Calculated properties

Compound; Space group; Case; Method; Remark; Result
AuBiTe; C2/m; (100) surface; the study of adsorption in HSE06+D4 (starting from r2SCAN+rVV10's structures); -; H adsorption energy (HSE06+D4) 0.39 eV
PtZrSi; Pnma; (210) surface; the study of adsorption in HSE06+D4 (starting from r2SCAN's structures); -; H adsorption energy (HSE06+D4) -0.59 eV
Zr2S; Pnnm; (100) surface; the study of adsorption in HSE06+D4 (starting from r2SCAN's structures); -; H adsorption energy (HSE06+D4) -1.57 eV
Ti4C3N; R-3m; (0001) surface; the study of adsorption in HSE06+D4 (starting from r2SCAN's structures); -; H adsorption energy (HSE06+D4) -0.952 eV
β′-MoO3; P21/c; (001) surface; the study of adsorption in HSE06+D4 (starting from r2SCAN's structures); -; H adsorption energy (HSE06+D4) -0.79 eV
Cu4LaCa; Immm; (011) surface; the study of adsorption in HSE06+D4 (starting from r2SCAN's structures); -; H adsorption energy (HSE06+D4) -0.81 eV
Cd2GeS4; I-42m; (101) surface; the study of adsorption in HSE06+D4 (starting from r2SCAN's structures); -; H adsorption energy (HSE06+D4) 1.03 eV
Y2Ni3; Cmce; (010) surface; the study of adsorption in HSE06+D4 (starting from r2SCAN's structures); -; "H adsorption energy (HSE06+D4) -0.88 eV; CO adsorption energy (HSE06+D4) -2.77 eV; E_ads(H) − E_ads(CO) (HSE06+D4) 1.88 eV"
olivine-type SnCa2S4; -; (100) surface; the study of adsorption in HSE06+D4 (starting from r2SCAN+rVV10's structures); -; H adsorption energy (HSE06+D4) 0.81 eV
Rh3B; Pnma; (001) surface; the study of adsorption in HSE06+D4 (starting from r2SCAN's structures); -; H adsorption energy (HSE06+D4) -0.878 eV
PtSr2As2; C2/m; (001) surface; the study of adsorption in HSE06+D4 (starting from r2SCAN's structures); -; "H adsorption energy (HSE06+D4) -0.10 eV; S adsorption energy (HSE06+D4) -1.35 eV; hydrogen adsorption energy minus sulfur adsorption energy using HSE06 with the D4 dispersion correction 1.25 eV"
MgZn3S4; P-43m; (100) surface; the study of adsorption in HSE06+D4 (starting from r2SCAN's structures); -; H adsorption energy (HSE06+D4) 1.40 eV
rutile germania; P42/mnm; (100) surface; the study of adsorption in HSE06+D4 (starting from r2SCAN's structures); at this coverage; H adsorption energy (HSE06+D4) 0.67 eV
Sn3Zr5S; P63/mcm; (11-22) surface; the study of adsorption in HSE06+D4 (starting from r2SCAN's structures); -; "H adsorption energy (HSE06+D4) -1.31 eV; N adsorption energy (HSE06+D4) -2.63 eV; hydrogen adsorption energy minus nitrogen adsorption energy using HSE06 with the D4 dispersion correction 1.32 eV"
Cu2HgSiS4; Pmn21; (010) surface; the study of adsorption in HSE06+D4 (starting from r2SCAN's structures); at this coverage; H adsorption energy (HSE06+D4) 1.17 eV
Ti9C2O4; P-3c1; (10-10) surface; the study of adsorption in HSE06+D4 (starting from r2SCAN's structures); -; H adsorption energy (HSE06+D4) -1.22 eV
Ho3P2Se; P-3m1; (10-12) surface; the study of adsorption in HSE06+D4 (starting from r2SCAN's structures); -; H adsorption energy (HSE06+D4) 0.19 eV
AlRu2Y2; Immm; (001) surface; the study of adsorption in HSE06+D4 (starting from r2SCAN's structures); -; H adsorption energy (HSE06+D4) -0.78 eV
Sn3BaO4; P21/c; (100) surface, slab: large; the study of adsorption in HSE06+D4 (starting from r2SCAN+rVV10's structures); -; H adsorption energy (HSE06+D4) 0.70 eV
HfTiAs; I4/mmm; (001) surface; the study of adsorption in HSE06+D4 (starting from r2SCAN's structures); -; "H adsorption energy (HSE06+D4) -0.74 eV; N adsorption energy (HSE06+D4) -0.82 eV; hydrogen adsorption energy minus nitrogen adsorption energy using HSE06 with the D4 dispersion correction 0.09 eV"
anti-K2NiF4-type Bi2Ca4O; -; (001) surface; the study of adsorption in HSE06+D4 (starting from r2SCAN+rVV10's structures); at this coverage; H adsorption energy (HSE06+D4) 1.29 eV
ordered Hf0.25Zr0.75N; Cmmm; (201) surface; the study of adsorption in HSE06+D4 (starting from r2SCAN's structures); -; "H adsorption energy (HSE06+D4) -0.46 eV; Cl adsorption energy (HSE06+D4) -2.57 eV; hydrogen adsorption energy minus chlorine adsorption energy using HSE06 with the D4 dispersion correction 2.11 eV"
Zr2O; P312; (0001) surface; the study of adsorption in HSE06+D4 (starting from r2SCAN's structures); on one of two sides that nearly tie; H adsorption energy (HSE06+D4) -1.19 eV
SnNbHf; I4/mmm; (100) surface; the study of adsorption in HSE06+D4 (starting from r2SCAN's structures); -; H adsorption energy (HSE06+D4) -1.629 eV
ordered Hf1.5Zr0.5N; C2/m; (10-1) surface; the study of adsorption in HSE06+D4 (starting from r2SCAN's structures); -; H adsorption energy (HSE06+D4) -1.71 eV
InMg2AgTe4; I-42m; (102) surface; the study of adsorption in HSE06+D4 (starting from r2SCAN+rVV10's structures); at this coverage; H adsorption energy (HSE06+D4) 0.99 eV
La3Nb2N6; I4/mmm; (103) surface; the study of adsorption in HSE06+D4 (starting from r2SCAN's structures); -; "H adsorption energy (HSE06+D4) -1.14 eV; Cl adsorption energy (HSE06+D4) -3.59 eV; hydrogen adsorption energy minus chlorine adsorption energy using HSE06 with the D4 dispersion correction 2.44 eV"
Ga2Mo2C; P63/mmc; (0001) surface; the study of adsorption in HSE06+D4 (starting from r2SCAN's structures); -; "H adsorption energy (HSE06+D4) -0.66 eV; Cl adsorption energy (HSE06+D4) -1.76 eV; hydrogen adsorption energy minus chlorine adsorption energy using HSE06 with the D4 dispersion correction 1.10 eV"
Zr4MgN5; I4/m; (001) surface; the study of adsorption in HSE06+D4 (starting from r2SCAN's structures); -; "H adsorption energy (HSE06+D4) -0.12 eV; S adsorption energy (HSE06+D4) -1.16 eV; hydrogen adsorption energy minus sulfur adsorption energy using HSE06 with the D4 dispersion correction 1.04 eV"
NiScB2; Pnma; (001) surface; the study of adsorption in HSE06+D4 (starting from r2SCAN's structures); -; "H adsorption energy (HSE06+D4) -0.67 eV; CO adsorption energy (HSE06+D4) -2.48 eV; E_ads(H) − E_ads(CO) (HSE06+D4) 1.81 eV"
Pb3BaO4; P-3m1; (0001) surface; the study of adsorption in HSE06+D4 (starting from r2SCAN+rVV10's structures); at this coverage; H adsorption energy (HSE06+D4) -0.38 eV
SnIn5Sb3Te; P1; (03-1) surface; the study of adsorption in HSE06+D4 (starting from r2SCAN's structures); on one of two sides that nearly tie; H adsorption energy (HSE06+D4) 0.43 eV